Computed values

## fluorinated α-Al$_{2}$O$_{3}$ (0001) surface with an F coverage of 10.2 nm⁻², reaction AlCl2* + F* + HCl(g) → AlCl3* + HF(g) at a top Al atom (originally bonded to 3 F and 3 O), reconstructed surface, 1.37 nm² cell
HSE06-D3(BJ)//r2SCAN+rVV10 results
remark: not checked against measurements; a state may be metastable; the starting site has a lower form; the surface has many rebuilt forms, and lower ones may exist
reaction energy of the ligand's uptake: 0.43 eV

## a-InGaZnO$_{4}$ (low density, 4.75 g/cc), In atom (bonded to 4 O; to 5 O without the defect; 2.40 Å from the defect) at an O vacancy (charge +2; the missing O was bonded to 2 In and 1 Ga; nearest metals Ga at 2.0 Å, In at 2.4 Å, Zn at 2.8 Å, Ga at 2.8 Å and In at 2.8 Å)
HSE06 on r2SCAN geometries results
remark: such values missed their lab check, which had only other elements; a learned potential made the glass; includes a lasting rearrangement of the glass
quadrupole coupling C_Q of ¹¹⁵In: -275 MHz

## gaseous SnMe2F, name: fluorodimethyltin
ωB97M-V//ωB97X-D3(BJ) results
change in the cation's energy on relaxing from the neutral's geometry: -1.03 eV
change in the anion's energy on relaxing from the neutral's geometry: -0.58 eV

## monoclinic gallium oxide, interstitial N ($\mathrm{N_{i}}$), 0 charge state, S = 1/2, symmetry close to C1
DD-PBE0 on HSE06 geometries results
net spin on all the Ga atoms: 0.02 electrons
net spin on all the N atoms: 0.67 electrons
net spin on all the O atoms: 0.30 electrons

## amorphous In-Zn-O with In:Zn = 1:1, O atom (bonded to 3 In and 1 Zn at 2.03 to 2.23 Å), pristine, quenched model 1
r2SCAN results
remark: such values missed their lab check; a learned potential made the glass
quadrupole coupling C_Q of ¹⁷O: 3.19 MHz
field-gradient asymmetry η: 0.48

## GaN (gallium nitride) (P6$_{3}$mc), As replacing N at the I$_{1}$ fault, (0001) plane,, charge state 0
PBEsol on r2SCAN geometries results
remark: not checked against measurements
segregation energy (on the site nearest the fault plane, negative if bound): -0.048 eV

## the reaction Mo(C6H6)* → Mo(cyclo[CCHCHCHCHCH])* + H* on β-Mo2N(001)
non-spin-polarized r2SCAN+rVV10//rev-vdW-DF2 in VASP results
remark: the same calculation in rev-vdW-DF2 missed its lab check; these minima needn't be the lowest
forward barrier from the local minimum just before the transition state: 0.783 eV
reverse barrier from the local minimum just after the transition state: 0.720 eV

## bare buckled-dimer Si(100)-p(2×2) surface, band of the Si-Cl stretch of Cl bonded to Si (mixed with the motion of the slab's own bonds; one mode per cell) at the reacting site after the step SiMe3Cl → SiMe3* + Cl*, computational cell 1.2 nm² in area
PBEsol results
remark: not checked against measurements; the product may have lower forms
infrared intensity (per cell, field normal to the surface): 12 km/mol

## 4H-SiC (P63mc) with Ge on 6.25% of the Si sites (3.0×10²¹ cm⁻³), periodic array of neutral dopants, site beside 4 C (hexagonal), at the undoped r2SCAN lattice, site symmetry 3m, no spin-orbit coupling
HSE06 on r2SCAN geometries results
remark: not checked against measurements; another form is close in energy, and other methods may prefer it
dopant scattering potential for electrons (rms matrix element times cell volume, between states 1.18 Å⁻¹ apart and 0.00 eV from the band edge): 10 eV Å³

## HfO2 (Pca21), vacancy of Hf next to a vacancy of O, charge -1, spin 1/2, on the O site with 3 Hf at a mean 2.10 Å, about C1 symmetry, nucleus: O with 3 Hf at 2.03 to 2.14 Å, 2.72 Å from the atom with the most spin
HSE06 results
remark: this charge is never the stable one; the electron may be partly the host's own
net p spin on the atom (in its PAW sphere): 0.014 electrons

## second intermediate in the aqueous cleavage of the Ge-Ge bond of GeF3-GeH3 (a cluster model of germanium) by water, 3 further explicit waters, in pure water, associative path; at this point: adduct
B3LYP-D4/C-PCM results
Ge-Ge distance (bond to the leaving group): 2.448 Å

## wz-Ga$_{0.75}$Sc$_{0.25}$N with a cation-site B concentration of 2.08%, zero pressure, one Ga$_{35}$Sc$_{12}$BN$_{48}$ SQS
r2SCAN results
remark: the same calculation in HSE06 missed its lab check
calculated band gap (counting any defect levels): 2.86 eV

## monoclinic (P21/c) ZrO2 with Ce on 6.25% of the cation sites, with the dopants filling adjacent cation planes in turn, normal to the polar phase's c axis, stress-free, Zr30Ce2O64 cell
r2SCAN+rVV10 results
density: 5.906 g/cm³
effective polar phonon frequency: 340 cm-1

## isolated neutral Zn–Ru diatomic system, lowest electronic state found, interaction energy divided by the bare nuclear Coulomb repulsion
scalar-relativistic r2SCAN results
remark: not checked against measurements
screening function (0.7 Å apart): 0.0217
screening function (0.8 Å apart): 0.0146
screening function (0.9 Å apart): 0.0101
screening function (1 Å apart): 0.00704
screening function (1.1 Å apart): 0.00488
screening function (1.2 Å apart): 0.00338

## gas-phase dissociative electron attachment e⁻ + InH(OtBu) → In(OtBu) + H⁻
B2GP-PLYP-D3(BJ)//ωB97X-D3(BJ) results
remark: not checked against measurements
thermochemical threshold energy at 0 K: 0.23 eV

## isolated neutral Si–Hf diatomic system, head-on approach along the lowest potential curve found, at the stated c.m. energy
scalar-relativistic CCSD(T) results
remark: not checked against measurements; lacks spin-orbit coupling, which matters here
distance of closest approach (at 30 eV): 1.309 Å
distance of closest approach (at 100 eV): 1.039 Å